DFT results

r2SCAN+rVV10 run on MgF2(110) [P4_2/mnm] covered by PrH2(111) [Fm-3m] (remark: this method failed a lab check: work of separation) finished: ideal work of separation (W_sep) = 0.67 J/m²
r2SCAN+rVV10 run on Ba3In2O6(001) [I4/mmm] covered by CaTe(100) [Fm-3m] finished: ideal work of separation (W_sep) = 0.68 J/m², shortest interatomic distance across the interface = 2.39 Å, interfacial dipole = 1.78 eV
r2SCAN+rVV10 run on Pmc21 InGaN2(010) [wurtzite (10-10)] on C2/c SnNb2O6(100) finished: ideal work of separation (W_sep) = 1.00 J/m², shortest interatomic distance across the interface = 2.16 Å, interfacial dipole = 0.43 eV
r2SCAN+rVV10 run on PbWO4(001) covered by Os(0001) (remark: this method failed a lab check: a work of adhesion's change between two substrates) finished: separation work = 1.07 J/m², adhesion energy Wad (capped at twice the metal's surface energy) = 1.07 J/m², wetting angle θ = 135 deg
r2SCAN+rVV10 run on KLaS2(10-14) [R-3m] covered by Ca4Al6O13(100) [I-43m] finished: ideal work of separation (W_sep) = 1.03 J/m², shortest interatomic distance across the interface = 2.28 Å, interfacial dipole = -0.38 eV
r2SCAN+rVV10 run on ZnGeAs2(110) [I-42d] covered by YScO3(001) [Pnma] finished: ideal work of separation (W_sep) = 1.40 J/m², shortest interatomic distance across the interface = 1.87 Å, interfacial dipole = -1.03 eV
r2SCAN+rVV10 run on KCl(001) covered by Ru(0001) (remark: this method failed a lab check: a work of adhesion's change between two substrates) finished: separation work = 0.47 J/m², adhesion energy Wad (capped at twice the metal's surface energy) = 0.47 J/m², wetting angle θ = 149 deg
r2SCAN+rVV10 run on Pm-3m HoMg(110) on Ia-3 Y2O3(110) (remark: this method failed a lab check: work of separation) finished: ideal work of separation (W_sep) = 1.95 J/m²
r2SCAN+rVV10 run on InGaN2(100) [Pmc2_1] [wurtzite (11-20)] covered by Ti3SiC2(0001) [P6_3/mmc] (remark: this method failed a lab check: work of separation) finished: ideal work of separation (W_sep) = 4.30 J/m²
r2SCAN+rVV10 run on ZnV2O6(10-1) [C2/m] covered by Nb3Se4(11-20) [P6_3/m] (remark: this method failed a lab check: work of separation) finished: ideal work of separation (W_sep) = 0.95 J/m²
r2SCAN+rVV10 run on Fm-3m Rh(100) on Fm-3m Ni(100) finished: ideal work of separation (W_sep) = 4.68 J/m², shortest interatomic distance across the interface = 2.30 Å, Φ(Rh) − Φ(Ni) = 0.13 eV
r2SCAN+rVV10 run on CuCl(110) [F-43m] covered by PtO2(110) [Pnnm] finished: ideal work of separation (W_sep) = 1.17 J/m², shortest interatomic distance across the interface = 1.86 Å, interfacial dipole = 2.35 eV
r2SCAN+rVV10 run on NiSi3P4(100) [I-42m] covered by HfRu(100) [Pm-3m] (remark: this method failed a lab check: work of separation) finished: ideal work of separation (W_sep) = 3.66 J/m²
r2SCAN+rVV10 run on I41/amd Sn(101) on P-3m1 La2O3(0001) (remark: this method failed a lab check: work of separation) finished: ideal work of separation (W_sep) = 0.59 J/m²
r2SCAN+rVV10 run on Ta2C(0001) [P-3m1] covered by Bi(0001) [R-3m] finished: ideal work of separation (W_sep) = 2.51 J/m², shortest interatomic distance across the interface = 2.80 Å, Φ(Bi) − Φ(Ta2C) = -0.74 eV
r2SCAN+rVV10 run on Pm-3m ScPd3(111) on I4/mcm W5Si3(101) finished: ideal work of separation (W_sep) = 3.89 J/m², shortest interatomic distance across the interface = 2.41 Å, Φ(ScPd3) − Φ(W5Si3) = -0.21 eV